DFT results

Crystal & Case & Method & Remark & eff. coordination no., cation layer 1 from the surface, avg. of both faces & eff. coordination no., cation layer 2 from the surface, avg. of both faces & eff. coordination no., cation layer 3 from the surface, avg. of both faces \\
\hline
freestanding Hf0.5Zr0.5O2 membrane with (001) faces and 6 cation layers, derived from the antipolar orthorhombic Pbca polymorph & 2 NH-for-O substitution(s) per 53 Å² surface cell on each side, layer-by-layer Hf/Zr ordering, indices of the 10.0 × 5.2 × 5.1 Å bulk cell & r2SCAN+rVV10 & not checked against measurements & 5.1 & 6.7 & 6.8 \\
unsupported (001) thin film of brookite-phase TiO2 with 6 cation layers & (a, b, c) = (9.2, 5.4, 5.1) Å for indexing, 2:1 Cl-for-O exchange on both faces, 1 O replaced per face per 50 Å² cell & r2SCAN+rVV10 & not checked against measurements & 4.5 & 5.6 & 5.8 \\